compound; space group; system; theory; remark; calculated band gap [eV]
KAuC2; P4/mmm; -; optB88-vdW; -; 1.9
L21 HfPd2Sn; -; -; HSE; -; 0.0
Pd4CuAg; P-1, no. 2; -; PBEsol+DMFT; -; 0.0
KMoPO5Cl; P4/nmm, no. 129; -; r2SCAN+rVV10; -; 1.0
RbKBi2O4; C2; -; HISS+SOC; -; 3.4
(110) NbV4Pt5 surface; P4/mmm, no. 123; 7.6 Å thick layer; HISS; -; 0.0
Hf2ZrCN2; Immm, no. 71; -; GGA-PBEsol; -; 0.0
La2TiN2Te2; I4/mmm, no. 139; -; vdW-DF; -; 0.0
(0001) Ta2Mo5 surface; R-3m, no. 166; 12.8 Å thick layer; HSE; -; 0.0
VSn3SSe7; Pm, no. 6; -; HSE06+D3(BJ); doubtful: the run may have ended in a false, metastable or unconverged electronic or spin state; 0.3
Mg4PdPtH8; Cmmm, no. 65; -; DFT-LDA; -; 0.0
(110) TlPS3 surface; Immm, no. 71; 15.4 Å thick layer; HSE; -; 2.9
ordered PtS1.5Se0.5; Cm, no. 8; two-dimensional (2D) nanosheet, 1L nanosheet; r2SCAN-L; -; 1.7
NaInSe2; R-3m, no. 166; -; r²SCAN; -; 1.5
Fe4ZnGa; C2/m; (100) surface, 10.5 Å film; HSE; -; 0.0
(100) LaRhGa surface; P4/nmm, no. 129; 4.3 Å thick layer; WC; -; 0.0